formula & symmetry & system & theory & remark & result \\
\hline
rhombohedral barium metatitanate & - & B dopant on a Ba site, with the pure elements as reservoirs & HSE06 hybrid DFT & not converged with the cell's size; not checked against measurements & defect formation energy ΔH_D,q (q = 0, E_F = E_V) 4.03 eV \\
diamond (carbon) & - & Li interstitial, in the growth that favours it most, with chemical potentials relative to the elements of -0.26 eV for Li & r2SCAN with HSE06 band edges & a lower state may be missing; not checked against measurements & defect formation energy ΔH_D,q (q = +1, E_F = E_V) 4.11 eV; defect formation energy ΔH_D,q (q = 0, E_F = E_V) 8.70 eV; defect formation energy E^f for a mid-gap Fermi level 6.76 eV \\
zinc monoxide & - & Cl interstitial, in the growth that favours it most, with chemical potentials relative to the elements of -1.2 eV for Cl & r2SCAN with HSE06 band edges & a lower state may be missing; not checked against measurements & defect formation energy ΔH_D,q (q = +1, E_F = E_V) 2.77 eV; defect formation energy ΔH_D,q (q = 0, E_F = E_V) 4.60 eV; defect formation energy ΔH_D,q (q = -1, E_F = E_V) 6.59 eV; defect formation energy E^f for a mid-gap Fermi level 4.05 eV \\
tetraboron carbide & Cm, #8 & H dopant on a C site, on the 2a site with 4 B neighbours at a mean 1.56 Å, in the growth that favours it most, with chemical potentials relative to the elements of -0.71 eV for H and -0.55 eV for C & r2SCAN with HSE06 band edges & not checked against measurements & defect formation energy ΔH_D,q (q = +1, E_F = E_V) 2.37 eV; defect formation energy ΔH_D,q (q = 0, E_F = E_V) 2.81 eV; defect formation energy ΔH_D,q (q = -1, E_F = E_V) 3.91 eV; defect formation energy E^f for a mid-gap Fermi level 2.01 eV \\
wurtzite beryllium monoxide & P63mc, #186 & H interstitial, in the growth that favours it most, with chemical potentials relative to the elements of -0.71 eV for H & r2SCAN with HSE06 band edges & not checked against measurements & defect formation energy ΔH_D,q (q = +1, E_F = E_V) -1.29 eV; defect formation energy ΔH_D,q (q = 0, E_F = E_V) 4.86 eV; defect formation energy ΔH_D,q (q = -1, E_F = E_V) 9.79 eV; defect formation energy E^f for a mid-gap Fermi level 3.50 eV \\
macedonite (lead(II) titanate) & - & Al dopant on a Ti site, in the growth that favours it most, with chemical potentials relative to the elements of -6.62 eV for Al and -8.05 eV for Ti & r2SCAN with HSE06 band edges & not checked against measurements & defect formation energy ΔH_D,q (q = -1, E_F = E_V) 1.71 eV; defect formation energy E^f for a mid-gap Fermi level 0.18 eV \\
α-germanium(II) telluride & R3m, #160 & Ta dopant on a Ge site, in the growth that favours it most, with chemical potentials relative to the elements of -1.33 eV for Ta and 0 eV for Ge & r2SCAN+rVV10 with HSE06 band edges & not checked against measurements & defect formation energy ΔH_D,q (q = +3, E_F = E_V) 1.69 eV; defect formation energy ΔH_D,q (q = +2, E_F = E_V) 1.87 eV; defect formation energy ΔH_D,q (q = +1, E_F = E_V) 2.07 eV; defect formation energy ΔH_D,q (q = 0, E_F = E_V) 2.63 eV; defect formation energy ΔH_D,q (q = -1, E_F = E_V) 3.08 eV; defect formation energy ΔH_D,q (q = -3, E_F = E_V) 4.93 eV \\
2H-moly disulfide & P63/mmc, #194 & Sr dopant on a Mo site, in the growth that favours it most, with chemical potentials relative to the elements of -4.94 eV for Sr and -2.97 eV for Mo & r2SCAN+rVV10 with HSE06 band edges & not converged with the cell's size; not checked against measurements & defect formation energy ΔH_D,q (q = 0, E_F = E_V) 6.88 eV \\
zinc monoselenide & - & H interstitial, in the growth that favours it most, with chemical potentials relative to the elements of -0.71 eV for H & r2SCAN with HSE06 band edges & not checked against measurements & defect formation energy ΔH_D,q (q = +1, E_F = E_V) 0.82 eV; defect formation energy ΔH_D,q (q = -1, E_F = E_V) 4.12 eV; defect formation energy E^f for a mid-gap Fermi level 2.03 eV \\
polar orthorhombic zirconium(IV) oxide & - & Mn dopant on a Zr site, in the growth that favours it most, with chemical potentials relative to the elements of -2.88 eV for Mn and -7.88 eV for Zr & r2SCAN with HSE06 band edges & not checked against measurements & defect formation energy ΔH_D,q (q = +1, E_F = E_V) 0.46 eV; defect formation energy ΔH_D,q (q = 0, E_F = E_V) 1.35 eV; defect formation energy ΔH_D,q (q = -1, E_F = E_V) 3.65 eV; defect formation energy ΔH_D,q (q = -2, E_F = E_V) 6.64 eV; defect formation energy E^f for a mid-gap Fermi level 0.90 eV \\
red copper oxide & Pn-3m, #224 & Cl interstitial, in the growth that favours it most, with chemical potentials relative to the elements of -1.21 eV for Cl & r2SCAN with HSE06 band edges & a lower state may be missing; the defect may not keep this charge in a larger cell; not checked against measurements & defect formation energy ΔH_D,q (q = +1, E_F = E_V) 2.63 eV \\
germanium & - & Co interstitial, in the growth that favours it most, with chemical potentials relative to the elements of -0.25 eV for Co & r2SCAN with HSE06 band edges & an unsure finite-size correction; a lower state may be missing; not checked against measurements & defect formation energy ΔH_D,q (q = +1, E_F = E_V) 2.02 eV; defect formation energy ΔH_D,q (q = 0, E_F = E_V) 2.56 eV; defect formation energy ΔH_D,q (q = -1, E_F = E_V) 3.41 eV; defect formation energy E^f for a mid-gap Fermi level 2.40 eV \\